Calculated properties

r2SCAN meta-GGA predicts that Ag2P2O7 (space group C2/m) has a calculated VBM–CBM gap of 0.63 eV. DFT (PBE) gives tetragonal CoUC$_2$ (space group P4/nmm) a calculated VBM–CBM gap of 0.00 eV. r2SCAN meta-GGA predicts that tetragonal CoFeW$_4$B$_4$ (space group P4/m) has a ΔH$_f$ of -0.35 eV atom⁻¹. In experiments on VO2 (P21/c), the density is 4.65 g/cm³. In experiments on VO2 (P21/c), the cohesive energy is 5.96 eV per atom (heats of formation). r2SCAN meta-GGA gives VO2 (space group Pbcn) a D$_{calc}$ of 4.74 g/cc, an E$_{compound}$ − E$_{competing}$ phases of -3 meV per atom, a cohesive energy of 6.06 eV atom⁻¹ and a D(E$_F$) of 0.14 per eV per atom.